DFT results

Within mBEEF, cubic OsTaLiSi (F-43m) is found to have a V/N of 13.4 Å³ per atom. rhombohedral SnMgAsSb (R3m) was studied in DFT-HSE06, where its calculated minimum direct energy gap equals 0.622 eV and its harmonic average of the effective mass of holes over crystal directions equals 0.148 m_0.